First-principles data

crystal & case & method & remark & relative stability of the Hf_Rh–V_Rh pair (energy above the most stable Hf state there) [eV] \\
\hline
diffusive transport of hafnium along the Rh(111)/TiN(111) coincidence interface (TiN terminated by Ti) & matched at 16:13 surface cells, rotated by 13.9°, TiN strained by -0.4% and -0.4% & RPBE & the same calculation in r2SCAN missed its lab check; an idealized interface; metastable, as the host can rebuild around the defect & 1.20 \\